DFT results

[SevenNet-0 (machine-learned potential)] Zr4N3O in Cmmm, #65: Debye temperature from elastic constants = 475.5 K
[HSE06] Co7Pd2Ni5 in P3m1, #156 (remark: doubtful: it includes the strain energy of another functional's geometry): E_form = -0.02 eV per atom
[r2SCAN] (100)-oriented SrMnIrP2 surface in I-4m2, #119, 5.9 Å thick film: density of states within about 0.2 eV of the Fermi energy = 0.568 states/eV per atom, spin polarisation near the Fermi level = -32.93 %, maximum site-projected spin moment = 3.133 μB
[PBEsol] NdTe2 (neodymium ditelluride) in P4/nmm, #129: magnetic moment = 1.07 μB/atom
[HSE06] (010)-oriented Sc4NS surface in C2/m, #12, 6.7 Å thick film: calculated band gap = 0.00 eV
[HSE06] AgInSTe in I212121, Al substituting for In, 1 in 8: calculated largest spacing between adjacent energy levels near the Fermi level = 1.263 eV, calculated ε(lowest unoccupied) − ε(highest occupied) = 1.263 eV
[PBEsol] La2Pt4SnSi3 in C222, #21, Ge incorporated on the Si sublattice (5-fold site), site fraction 1/9: density of states within about 0.4 eV of the Fermi energy = 0.507 states/eV per atom
[r2SCAN] (0001)-oriented Fe3Pt surface in P63/mmc, #194, 19.2 Å thick film: density of states within about 0.2 eV of the Fermi energy = 0.797 states/eV per atom, spin polarisation near the Fermi level = -65.06 %, maximum site-projected spin moment = 3.179 μB
[HSE06] Ca3Mg4Y2, (0001) slab, slab thickness of about 10 Å, indexed in the ordered cell, Ca atoms nearest the surface replaced with Na (remark: doubtful): workfunction = 2.77 eV
[PBEsol] WCo2Ga in P4/mmm, #123, neutral Co-on-W antisite defect, 32-atom cell, μ_i = μ_i(pure element): formation enthalpy = 0.60 eV
[rVV10] TaMoS3Te in Imm2, #44, neutral Ta-on-Mo antisite defect, periodic cell with 24 atoms (remark: doubtful: the cells may differ in a second way, such as a distortion that only some of them made, so their differences needn't come from the stated change): density of states within about 0.4 eV of the Fermi energy = 0.422 states/eV per atom
[HSE06@PBE] HfZrSSe3 in Cm, #8: calculated smallest valence-to-conduction band gap at the same k-point = 1.328 eV